Calculated properties

## copper hafnium iodide (Cu$_{2}$HfI$_{6}$) (P2$_{1}$/c)
r2SCAN+D4 results
density ρ: 5.50 g/cm3

## yttrium copper protactinium oxide (Y$_{2}$CuPaO$_{6}$) (R-3m)
r2SCAN meta-GGA results
density ρ: 6.63 g/cm3
formation energy with respect to competing phases: 46 meV atom⁻¹
cohesive energy per atom: 6.95 eV atom⁻¹

## Cu$_{2}$B$_{2}$O$_{5}$ (P-1)
r2SCAN+U+rVV10 results
density ρ: 4.29 g/cm3
formation energy with respect to competing phases: 87 meV atom⁻¹

## (CO2)(SO2F2) (Cmm2)
r2SCAN+rVV10 results
density ρ: 2.21 g/cm3
formation energy with respect to competing phases: 9 meV atom⁻¹
cohesive energy per atom: 4.55 eV atom⁻¹

## sodium beryllium niobium oxide (NaBe$_{4}$NbO$_{7}$) (P6$_{3}$mc)
r2SCAN meta-GGA results
density ρ: 3.83 g/cm3
formation energy with respect to competing phases: 22 meV atom⁻¹
cohesive energy per atom: 6.12 eV atom⁻¹

## yttrium nickel oxide (Y$_{2}$Ni$_{2}$O$_{7}$) (Fd-3m)
r2SCAN+U results
density ρ: 5.73 g/cm3
formation energy with respect to competing phases: 69 meV atom⁻¹

## intermetallic HfNi$_{10}$ZnGa$_{8}$ (I4/m)
r2SCAN meta-GGA results
density ρ: 9.38 g/cm3
formation energy with respect to competing phases: 61 meV atom⁻¹
cohesive energy per atom: 4.23 eV atom⁻¹
DOS(E$_{F}$): 0.37 per eV per atom

## potassium manganese selenide (KMn$_{4}$Se$_{8}$) (R-3m)
r2SCAN meta-GGA results
density ρ: 4.82 g/cm3
formation energy with respect to competing phases: 112 meV atom⁻¹
cohesive energy per atom: 3.31 eV atom⁻¹
DOS(E$_{F}$): 0.35 per eV per atom

## intermetallic CaW$_{4}$Ru$_{45}$Os$_{6}$ (P-6m2)
r2SCAN meta-GGA results
density ρ: 13.85 g/cm3
formation energy with respect to competing phases: 50 meV atom⁻¹
cohesive energy per atom: 6.51 eV atom⁻¹
DOS(E$_{F}$): 0.80 per eV per atom

## nickel gallium antimonide (Ni$_{3}$GaSb) (P-6m2)
r2SCAN+rVV10 results
density ρ: 8.91 g/cm3
formation energy with respect to competing phases: -7 meV atom⁻¹
cohesive energy per atom: 4.43 eV atom⁻¹
DOS(E$_{F}$): 0.45 per eV per atom
measured: Ni3GaSb (ε, hexagonal, P63/mmc): density 8.56 g/cm³ (calculated from lattice parameters, X-ray density)

## rubidium platinum rhodium selenide (RbPt$_{2}$RhSe$_{6}$) (P-31m)
r2SCAN+rVV10 results
density ρ: 6.12 g/cm3
formation energy with respect to competing phases: -8 meV atom⁻¹
cohesive energy per atom: 4.14 eV atom⁻¹

## tantalum tungsten rhenium silicide (TaW$_{8}$Re$_{4}$Si$_{26}$) (I4/m)
r2SCAN meta-GGA results
density ρ: 9.98 g/cm3
formation energy with respect to competing phases: 41 meV atom⁻¹
cohesive energy per atom: 6.03 eV atom⁻¹
DOS(E$_{F}$): 0.22 per eV per atom

## LiCdInI4 (Pnma)
r2SCAN meta-GGA results
density ρ: 4.98 g/cm3
formation energy with respect to competing phases: 26 meV atom⁻¹
cohesive energy per atom: 2.28 eV atom⁻¹

## strontium aluminum telluride (SrAl$_{2}$Te$_{4}$) (P4/nbm)
r2SCAN+rVV10 results
density ρ: 4.68 g/cm3
formation energy with respect to competing phases: -40 meV atom⁻¹
cohesive energy per atom: 3.76 eV atom⁻¹

## Hf$_{3}$Si$_{3}$As$_{2}$Te (C2/m)
r2SCAN meta-GGA results
density ρ: 8.92 g/cm3
formation energy with respect to competing phases: 44 meV atom⁻¹
cohesive energy per atom: 5.30 eV atom⁻¹
DOS(E$_{F}$): 0.29 per eV per atom

## Ti$_{3}$Sc$_{2}$CN$_{4}$ (Cmcm)
r2SCAN meta-GGA results
density ρ: 4.85 g/cm3
formation energy with respect to competing phases: 39 meV atom⁻¹
cohesive energy per atom: 6.72 eV atom⁻¹
DOS(E$_{F}$): 0.23 per eV per atom